DFT results

We ran r2SCAN+U+rVV10 on CuMnCl4 (P2/m, no. 10) and found that its cell volume per atom is 22 Å³ per atom.
When a Sn monovacancy (V_Sn) in Cu2ZnSnSeS3 (P1, no. 1) (in the growth that favours it most) is calculated with r2SCAN with HSE06 band edges (remark: further charges may be stable), the E_f(q = +2, E_F = E_VBM) is 2.55 eV, the E_f(q = +1, E_F = E_VBM) is 2.78 eV, the E_f(q = 0, E_F = E_VBM) is 3.43 eV, the E_f(q = -1, E_F = E_VBM) is 4.32 eV, the E_f(q = -2, E_F = E_VBM) is 4.61 eV and the E_f(q = -3, E_F = E_VBM) is 5.96 eV.